DFT results

- hexagonal LiO(0001) grown on ilmenite-type CaSnO<sub>3</sub>(0001): r2SCAN+rVV10 interface separation energy 1.86 J/m², d<sub>min</sub> (film–substrate) 2.15 Å, interface dipole barrier 0.166 eV
- orthorhombic YGe<sub>3</sub>(001) grown on cubic BAs(111)A, lattice match 2: r2SCAN+rVV10 d<sub>min</sub> (film–substrate) 2.12 Å, interface dipole barrier -1.13 eV
- Pnma Ni2Ge(001) on P63mc GaN(11-20): r2SCAN+rVV10 (remark: this method failed a lab check: work of separation) interface separation energy 2.17 J/m²
- corundum-type In<sub>2</sub>O<sub>3</sub>(0001) covered by TiN(001): r2SCAN+rVV10 interfacial separation 2.14 Å